As measured, SrMoO4 (I41/a) has a density of 4.662 g/cm³ (scheelite). Within DFT-r2SCAN, scheelite-type SrMoO4 in I41/a is found to have a theoretical density of 4.68 g/cc, an E_hull (compound itself excluded from the hull) of -254 meV atom⁻¹ and a cohesion energy of 5.89 eV/atom.
a (121)-oriented Ni4Hf3Ge4 surface in Immm, no. 71 was studied in DFT-r2SCAN, where its E_ad (intact NH3, r2SCAN) equals -1.44 eV.